DD-PBE0 on HSE06 geometries run on wurtzite AlN in P63mc, Ga on Al's site next to Li on Al's site, charge 0, spin 1, about Cs symmetry, nucleus: N with 2 Al at 1.89 Å, 1 Ga at 1.93 Å and 1 Li at 2.27 Å, 3.46 Å from the atom with the most spin finished: isotropic hyperfine parameter A_iso of ¹⁴N = 11.0 MHz, ¹⁴N anisotropic hyperfine constant b (A∥ = a + 2b) = 17.0 MHz, CQ(¹⁴N) = 4.97 MHz, N↑ − N↓ in the atom's Voronoi cell = 0.725 electrons
HSE06 run on GaN, Si incorporated on the Ga sublattice next to Li incorporated on the Ga sublattice, charge +1, spin 1, about C1 symmetry, nucleus: N with 3 Ga at 1.90 to 1.92 Å and 1 Li at 1.93 Å, 3.37 Å from the atom with the most spin finished: isotropic hyperfine parameter A_iso of ¹⁴N = 3.48 MHz, ¹⁴N anisotropic hyperfine constant b (A∥ = a + 2b) = 1.77 MHz, CQ(¹⁴N) = -1.47 MHz, asymmetry of the EFG tensor = 0.11, N↑ − N↓ in the atom's Voronoi cell = 0.078 electrons, s-projected spin magnetization within the atom's PAW sphere = 0.003 electrons
HSE06 run on h-BN, C incorporated on the B sublattice next to C incorporated on the B sublattice, at the measured lattice, charge +1, spin 1/2, about C2v symmetry, nucleus: N with 2 C at 1.39 Å and 1 B at 1.52 Å, 1.39 Å from the atom with the most spin finished: isotropic hyperfine parameter A_iso of ¹⁴N = -13.1 MHz, ¹⁴N anisotropic hyperfine constant b (A∥ = a + 2b) = -3.25 MHz, CQ(¹⁴N) = 2.38 MHz, asymmetry of the EFG tensor = 0.60, N↑ − N↓ in the atom's Voronoi cell = -0.042 electrons, s-projected spin magnetization within the atom's PAW sphere = -0.006 electrons
r2SCAN on HSE06 geometries run on beta-Si3N4, Ti incorporated on the Si sublattice next to B incorporated on the Si sublattice, charge 0, spin 1/2, about Cs symmetry, nucleus: N with 1 B at 1.63 Å, 1 Si at 1.78 Å and 1 Ti at 1.96 Å, with the most spin (remark: in a test radical the isotropic part was over 25% off the all-electron value) finished: isotropic hyperfine parameter A_iso of ¹⁴N = 44.2 MHz, ¹⁴N anisotropic hyperfine constant b (A∥ = a + 2b) = 32.5 MHz